Calculated properties

Formula & Case & Theory & Remark & Result \\
\hline
gaseous AlMe2(OtBu) & name: (tert-butoxo)dimethylaluminium & ωB97M-V//ωB97X-D3(BJ) & the ion is at best metastable & contribution of aluminum 3p atomic orbitals to the molecular orbital holding the excess electron in the relaxed anion 43 %; contribution of aluminum 3s atomic orbitals to the molecular orbital holding the excess electron in the relaxed anion 17 %; contribution of hydrogen 1s atomic orbitals to the molecular orbital holding the excess electron in the relaxed anion 7 %; contribution of carbon 2p atomic orbitals to the molecular orbital holding the excess electron in the relaxed anion 6 %; contribution of carbon 2s atomic orbitals to the molecular orbital holding the excess electron in the relaxed anion 4 %; fraction of the excess-electron orbital not spanned by the occupied free-atom shells at the anion equilibrium geometry 19 % \\
gaseous AlMe2(OCH2CF3) & name: dimethyl(2,2,2-trifluoroethoxo)aluminium & ωB97M-V//ωB97X-D3(BJ) & - & contribution of aluminum 3p atomic orbitals to the molecular orbital holding the excess electron in the relaxed anion 47 %; contribution of aluminum 3s atomic orbitals to the molecular orbital holding the excess electron in the relaxed anion 19 %; contribution of hydrogen 1s atomic orbitals to the molecular orbital holding the excess electron in the relaxed anion 6 %; contribution of carbon 2p atomic orbitals to the molecular orbital holding the excess electron in the relaxed anion 6 %; fraction of the excess-electron orbital not spanned by the occupied free-atom shells at the anion equilibrium geometry 15 %; root-mean-square orbital radius r$_{rms}$ of the excess electron (relaxed anion) 2.4 Å \\
gaseous Al(CF3) & name: (trifluoromethyl)aluminium & ωB97M-V//ωB97X-D3(BJ) & - & contribution of aluminum 3p atomic orbitals to the molecular orbital holding the excess electron in the relaxed anion 95 %; root-mean-square orbital radius r$_{rms}$ of the excess electron (relaxed anion) 2.6 Å \\
gaseous AlMe(NMe2)2 & name: bis(dimethylamido)(methyl)aluminium & ωB97M-V//ωB97X-D3(BJ) & the ion is at best metastable & contribution of aluminum 3p atomic orbitals to the molecular orbital holding the excess electron in the relaxed anion 48 %; contribution of aluminum 3s atomic orbitals to the molecular orbital holding the excess electron in the relaxed anion 17 %; contribution of nitrogen 2p atomic orbitals to the molecular orbital holding the excess electron in the relaxed anion 7 %; contribution of hydrogen 1s atomic orbitals to the molecular orbital holding the excess electron in the relaxed anion 5 %; contribution of carbon 2p atomic orbitals to the molecular orbital holding the excess electron in the relaxed anion 5 %; fraction of the excess-electron orbital not spanned by the occupied free-atom shells at the anion equilibrium geometry 13 % \\
gaseous Al(NCO) & name: (isocyanato)aluminium & ωB97M-V//ωB97X-D3(BJ) & more diffuse functions might bind the anion more & contribution of aluminum 3p atomic orbitals to the molecular orbital holding the excess electron in the relaxed anion 95 %; root-mean-square orbital radius r$_{rms}$ of the excess electron (relaxed anion) 3.0 Å \\
gaseous AlH2(nPr) & name: dihydrido(propyl)aluminium & ωB97M-V//ωB97X-D3(BJ) & - & contribution of aluminum 3p atomic orbitals to the molecular orbital holding the excess electron in the relaxed anion 74 %; contribution of aluminum 3s atomic orbitals to the molecular orbital holding the excess electron in the relaxed anion 11 %; contribution of hydrogen 1s atomic orbitals to the molecular orbital holding the excess electron in the relaxed anion 6 %; fraction of the excess-electron orbital not spanned by the occupied free-atom shells at the anion equilibrium geometry 6 %; root-mean-square orbital radius r$_{rms}$ of the excess electron (relaxed anion) 2.3 Å \\
gaseous AlMe2(nBu) & name: butyldimethylaluminium & ωB97M-V//ωB97X-D3(BJ) & the ion is at best metastable & contribution of aluminum 3p atomic orbitals to the molecular orbital holding the excess electron in the relaxed anion 52 %; contribution of aluminum 3s atomic orbitals to the molecular orbital holding the excess electron in the relaxed anion 14 %; contribution of hydrogen 1s atomic orbitals to the molecular orbital holding the excess electron in the relaxed anion 8 %; contribution of carbon 2p atomic orbitals to the molecular orbital holding the excess electron in the relaxed anion 5 %; contribution of carbon 2s atomic orbitals to the molecular orbital holding the excess electron in the relaxed anion 4 %; fraction of the excess-electron orbital not spanned by the occupied free-atom shells at the anion equilibrium geometry 17 % \\
gaseous AlH(OH) & name: hydrido(hydroxo)aluminium & ωB97M-V//ωB97X-D3(BJ) & - & contribution of aluminum 3p atomic orbitals to the molecular orbital holding the excess electron in the relaxed anion 44 %; contribution of aluminum 3s atomic orbitals to the molecular orbital holding the excess electron in the relaxed anion 35 %; contribution of hydrogen 1s atomic orbitals to the molecular orbital holding the excess electron in the relaxed anion 15 %; fraction of the excess-electron orbital not spanned by the occupied free-atom shells at the anion equilibrium geometry 4 %; root-mean-square orbital radius r$_{rms}$ of the excess electron (relaxed anion) 2.0 Å \\
gaseous AlBr & name: aluminium monobromide & ωB97M-V//ωB97X-D3(BJ) & - & contribution of aluminum 3p atomic orbitals to the molecular orbital holding the excess electron in the relaxed anion 93 %; contribution of bromine 4p atomic orbitals to the molecular orbital holding the excess electron in the relaxed anion 5 %; root-mean-square orbital radius r$_{rms}$ of the excess electron (relaxed anion) 2.8 Å \\
gaseous AlH2(NEtMe) & name: (ethylmethylamido)dihydridoaluminium & ωB97M-V//ωB97X-D3(BJ) & the ion is at best metastable & contribution of aluminum 3p atomic orbitals to the molecular orbital holding the excess electron in the relaxed anion 68 %; contribution of aluminum 3s atomic orbitals to the molecular orbital holding the excess electron in the relaxed anion 12 %; contribution of nitrogen 2p atomic orbitals to the molecular orbital holding the excess electron in the relaxed anion 8 %; contribution of hydrogen 1s atomic orbitals to the molecular orbital holding the excess electron in the relaxed anion 7 %; fraction of the excess-electron orbital not spanned by the occupied free-atom shells at the anion equilibrium geometry 6 %; root-mean-square orbital radius r$_{rms}$ of the excess electron (relaxed anion) 2.5 Å \\
gaseous AlCl(PH3) & name: chloro(phosphine)aluminium & ωB97M-V//ωB97X-D3(BJ) & - & contribution of aluminum 3p atomic orbitals to the molecular orbital holding the excess electron in the relaxed anion 64 %; contribution of hydrogen 1s atomic orbitals to the molecular orbital holding the excess electron in the relaxed anion 14 %; contribution of phosphorus 3p atomic orbitals to the molecular orbital holding the excess electron in the relaxed anion 11 %; fraction of the excess-electron orbital not spanned by the occupied free-atom shells at the anion equilibrium geometry 8 %; root-mean-square orbital radius r$_{rms}$ of the excess electron (relaxed anion) 2.5 Å \\
gaseous AlMe2(iPr) & name: isopropyldimethylaluminium & ωB97M-V//ωB97X-D3(BJ) & the ion is at best metastable & contribution of aluminum 3p atomic orbitals to the molecular orbital holding the excess electron in the relaxed anion 53 %; contribution of aluminum 3s atomic orbitals to the molecular orbital holding the excess electron in the relaxed anion 14 %; contribution of hydrogen 1s atomic orbitals to the molecular orbital holding the excess electron in the relaxed anion 8 %; contribution of carbon 2p atomic orbitals to the molecular orbital holding the excess electron in the relaxed anion 5 %; fraction of the excess-electron orbital not spanned by the occupied free-atom shells at the anion equilibrium geometry 16 %; root-mean-square orbital radius r$_{rms}$ of the excess electron (relaxed anion) 2.5 Å \\
gaseous AlMe2Cl & name: chlorodimethylaluminium (DMAC) & ωB97M-V//ωB97X-D3(BJ) & - & contribution of aluminum 3p atomic orbitals to the molecular orbital holding the excess electron in the relaxed anion 45 %; contribution of aluminum 3s atomic orbitals to the molecular orbital holding the excess electron in the relaxed anion 21 %; contribution of carbon 2p atomic orbitals to the molecular orbital holding the excess electron in the relaxed anion 6 %; contribution of hydrogen 1s atomic orbitals to the molecular orbital holding the excess electron in the relaxed anion 6 %; contribution of chlorine 3p atomic orbitals to the molecular orbital holding the excess electron in the relaxed anion 5 %; fraction of the excess-electron orbital not spanned by the occupied free-atom shells at the anion equilibrium geometry 14 % \\
gaseous AlMePh & name: methyl(phenyl)aluminium & ωB97M-V//ωB97X-D3(BJ) & - & contribution of aluminum 3p atomic orbitals to the molecular orbital holding the excess electron in the relaxed anion 40 %; contribution of aluminum 3s atomic orbitals to the molecular orbital holding the excess electron in the relaxed anion 35 %; contribution of carbon 2p atomic orbitals to the molecular orbital holding the excess electron in the relaxed anion 10 %; contribution of carbon 2s atomic orbitals to the molecular orbital holding the excess electron in the relaxed anion 4 %; contribution of hydrogen 1s atomic orbitals to the molecular orbital holding the excess electron in the relaxed anion 4 %; fraction of the excess-electron orbital not spanned by the occupied free-atom shells at the anion equilibrium geometry 7 % \\
gaseous AlMe2(OPh) & name: dimethyl(phenoxo)aluminium & ωB97M-V//ωB97X-D3(BJ) & - & contribution of aluminum 3p atomic orbitals to the molecular orbital holding the excess electron in the relaxed anion 47 %; contribution of aluminum 3s atomic orbitals to the molecular orbital holding the excess electron in the relaxed anion 20 %; contribution of carbon 2p atomic orbitals to the molecular orbital holding the excess electron in the relaxed anion 8 %; contribution of hydrogen 1s atomic orbitals to the molecular orbital holding the excess electron in the relaxed anion 6 %; fraction of the excess-electron orbital not spanned by the occupied free-atom shells at the anion equilibrium geometry 13 %; root-mean-square orbital radius r$_{rms}$ of the excess electron (relaxed anion) 2.4 Å \\
gaseous AlHBr & name: bromohydridoaluminium & ωB97M-V//ωB97X-D3(BJ) & - & contribution of aluminum 3p atomic orbitals to the molecular orbital holding the excess electron in the relaxed anion 37 %; contribution of aluminum 3s atomic orbitals to the molecular orbital holding the excess electron in the relaxed anion 35 %; contribution of hydrogen 1s atomic orbitals to the molecular orbital holding the excess electron in the relaxed anion 14 %; contribution of bromine 4p atomic orbitals to the molecular orbital holding the excess electron in the relaxed anion 10 %; fraction of the excess-electron orbital not spanned by the occupied free-atom shells at the anion equilibrium geometry 4 %; root-mean-square orbital radius r$_{rms}$ of the excess electron (relaxed anion) 2.1 Å \\